Co on Ta's site in Ta2C (space group P-3m1) was studied in RPBE on r2SCAN geometries (remark: not checked against measurements), where its dissolution energy of Co with elemental bulk Co and Ta as reference states equals 2.51 eV. Within r2SCAN with a full core hole, an O atom (neighbours Zn at 1.86 Å (which has 3 O), In at 2.17 Å (5 O), In at 2.21 Å (5 O), Zn at 2.35 Å (5 O)) in amorphous In-Ga-Zn-O (In:Ga:Zn = 3:1:2) (defect-free, melt-quenched sample 3, broadened by 1 eV, energy scale aligned to the experimental peak of ZnO) (remark: such values missed their lab check; a learned potential made the glass) is found to have an O K-edge onset energy (σ = 0.25 Mb) of 531.53 eV, a spectral centroid Ec of the oxygen K-edge absorption in the range 528 to 548 eV of 538.26 eV, an energy position of peak 1 of 3 in the O K-edge X-ray absorption near-edge structure of 533.4 eV, an O K-edge absorption peak energy (2nd of 3 peaks) of 536.7 eV and a position of the 3rd of 3 oxygen K-edge X-ray absorption peaks of 538.3 eV.